Simulation summary

Crystal; Space group; Case; Functional; Result
Mg3Au4Ga; P4/mmm; 197Au Mössbauer spectrum; r²SCAN; "QS(Au) -0.28 mm/s; electric field gradient Vzz at Au -2.48 ×10²¹ V/m²; EFG asymmetry parameter η at the Au site 0.67"
Bi2Te3 monolayer/Al(110); -; -; r2SCAN+rVV10; E_vac(with sheet) − E_vac(without sheet) 0.222 eV
TlIrCl6; No. 166; 193Ir Mössbauer resonance; r2SCAN+rVV10; "QS(Ir) 2.42 mm/s; electric field gradient Vzz at Ir 15.7 ×10²¹ V/m²; EFG asymmetry parameter η at the Ir site 0.00"
Na2AgCrBr6; No. 146; -; r2SCAN + SOC; MCA energy -0.020 meV per magnetic atom